Simulation summary

crystal; symmetry; case; method; remark; result
lone Cu adatom on stepped Pd(111) at the B step (triangular microfacet); -; -; r²SCAN+rVV10; "this method missed its lab check on metal adatoms; the slab's magnetism may be an artefact"; E_ads(step foot) relative to the gas-phase atom (negative = exothermic) -4.017 eV
baddeleyite-type HfO2; -; In-N pair (InHf–NO), charge -1, spin 1/2, on the O site with 3 Hf at a mean 2.08 Å, about C1 symmetry, nucleus: N with 2 Hf at 2.10 to 2.16 Å and 1 In at 2.11 Å, part of the defect and with the most spin; r²SCAN on HSE06 geometries; this charge is never the stable one; "quadrupolar coupling constant CQ for nitrogen-14 6.01 MHz; integrated spin magnetization in the atom's Voronoi volume 0.865 electrons"
paratellurite (TeO2); -; Mn dopant on a Te site (MnTe), μi = μi(pure element) for every species; rev-vdW-DF2 with HSE06 band edges; not checked against measurements; "formation energy with the Fermi level at midgap -1.04 eV; stable charge state q at midgap EF -1 e"
ZrC; Fm-3m; B interstitial defect (B(i)), most stable position, B coordination: 3 C + 1 Zr, B precursor: B2H6, by-product: H2; r²SCAN+rVV10 on rescaled r²SCAN geometries; not checked against measurements; "heat of solution without zero-point correction 2.60 eV; ZPE-corrected solution energy (ZPE from r2SCAN) 2.28 eV"
α-cristobalite SiO2(101) with 4.9 single silanols per nm²; -; "reaction O-P(NMe2)2* + H2O → O-P(NMe2)(OH)* + HNMe2 (co-reactant's ligand exchange; following O-H* + P(NMe2)3 → O-P(NMe2)2* + HNMe2; the grafted P is bonded to one O of the surface), 1.63 nm² cell"; HSE06-D3(BJ)//r²SCAN+rVV10; "r2SCAN+rVV10 missed its lab check on barriers; a higher saddle may lie on the way; a lower path may exist"; "activation energy from the adsorbed state 1.82 eV; saddle-point energy relative to the reactant asymptote 1.05 eV; reverse activation energy relative to the adsorbed products 1.84 eV"
gallium zinc oxide (amorphous, 1 Ga per 1 Zn); -; "O atom (bonded to 2 Ga and 1 Zn; 1.60 Å from the defect) at an O vacancy (charge 0; the missing O was bonded to 3 Ga; nearest metals Ga at 1.5 Å, Ga at 1.9 Å, Ga at 2.1 Å, Zn at 3.2 Å and Zn at 3.6 Å)"; DFT (r2SCAN); "such values missed their lab check; a learned potential made the glass; includes a lasting rearrangement of the glass"; "nuclear quadrupole coupling constant C_Q of ¹⁷O 5.55 MHz; asymmetry ηQ of the quadrupole coupling tensor 0.61"
saddle point for the gas-phase WOF4 + HF → W(OH)F5 addition; -; S = 0 pathway; ωB97X-V; -; "magnitude of the imaginary vibrational frequency 1129 1/cm; sum of Hirshfeld charges on the atoms of the first reactant 0.00 e"
amorphous In-Ga-Zn oxide (In:Ga:Zn = 1:3:2); -; "In atom (with a share of the trapped electrons; neighbours O at 2.07, 2.13 and 2.18 Å; nearest metal Zn at 2.80 Å; 1.58 Å from the defect) at an O vacancy (charge 0; the missing O was bonded to 1 In, 2 Ga and 1 Zn; nearest metals In at 1.6 Å, Ga at 2.0 Å, Zn at 2.1 Å, Ga at 2.2 Å and Zn at 3.6 Å)"; LAK on r²SCAN geometries; "such values missed their lab check, which had only other elements; a learned potential made the glass"; "¹¹⁵In nuclear quadrupole coupling constant (C_Q) -282 MHz; asymmetry ηQ of the quadrupole coupling tensor 0.50"
Ag; Fm-3m; N-vacancy pair (N(i)–Vac(Ag)); r²SCAN + defect scattering theory; -; specific residual resistivity (dilute limit) 10.2 μΩ cm per at.%
borophosphosilicate glass (Si28B6P4O75, B:P:Si = 3:2:14); -; reaction Si-O + H2S → Si-SH + H-O of one molecule with one Si-O bond, breaking one 1.6 Å bond picked to give a low-energy product, where the target Si has 4 bonds to O and the outgoing O has 1 to B and 1 to Si, meeting at 140°; r²SCAN+rVV10; "this method missed its lab check on reaction energies; the glass is a bond-switching model"; "reaction free energy ΔG (T = 25 °C, p = 1 bar for each gas) 0.69 eV; reaction free energy ΔG (T = 400 °C, p = 1 bar for each gas) 1.31 eV; reaction free energy ΔG (T = 900 °C, p = 1 bar for each gas) 2.10 eV"
amorphous mixed oxide of indium, gallium and zinc in the atomic proportions 1:3:6; -; O atom (bonded to 1 In and 3 Zn at 1.92 to 2.11 Å), undefected host, quenched structure no. 5; HSE06 on r²SCAN geometries; "such values missed their lab check; a learned potential made the glass"; nuclear quadrupole coupling constant C_Q of ¹⁷O -3.08 MHz
transition state of the gas-phase ligand exchange MoCl5 + Al(N(CH3)2)3 → Mo(N(CH3)2)Cl4 + Al(N(CH3)2)2Cl; -; doublet PES, step 2 of 2; ωB97X-D3(BJ); -; "magnitude of the imaginary vibrational frequency 60 1/cm; sum of Hirshfeld charges on the atoms of the first reactant -0.01 e; fragment spin population of reactant 1 0.98"